alpha-alumina, complex of a gallium-on-aluminum substitution and a zinc-on-aluminum substitution, charge 0, spin 1/2, about C1 symmetry, nucleus: Al with 6 O at 1.83 to 1.98 Å, 1.88 Å from the atom with the most spin by PBEsol on HSE06 geometries (remark: HSE06, which gave the structure, may spread the hole too far; the isotropic part lacks core polarization) → isotropic ²⁷Al hyperfine coupling a -13.3 MHz, axial ²⁷Al hyperfine coupling b (A∥ = a + 2b) 0.81 MHz
aluminum nitride, complex of a gallium-on-aluminum substitution and an yttrium-on-aluminum substitution, charge +1, spin 1/2, about C1 symmetry, nucleus: Al with 4 N at 1.85 to 1.90 Å, 5.23 Å from the atom with the most spin by DD-PBE0 on HSE06 geometries (remark: the isotropic part lacks core polarization) → isotropic ²⁷Al hyperfine coupling a 4.34 MHz, axial ²⁷Al hyperfine coupling b (A∥ = a + 2b) -0.17 MHz